First-principles data

crystal & space group & case & method & d$_{min}$(O-Si) [Å] & displacement of O from the ideal lattice site [Å] \\
\hline
nickel monosilicide (NiSi) & Pnma, no. 62 & C_Ni–O_Ni defect pair, with both C and O off-center,, MnP type structure, 96-site supercell, 2.78 Å apart, on lattice sites 2.65 Å apart, sharing no host neighbours, C beside 4 Si and 1 Ni, O beside 3 Si & r²SCAN & 1.78 & 1.16 \\